Simulation summary

We ran r²SCAN+rVV10 on a lone Au adatom on 1.5% biaxially compressed Al(111) and found that its shortest distance to an Al atom at the transition state of the lowest-barrier hop is 2.44 Å, its vertical distance above the clean surface's outermost atom at the saddle of the minimum-barrier hop is 1.76 Å and its absolute Hirshfeld spin moment of the adatom at the saddle point of the easiest hop is 0.00 μ_B.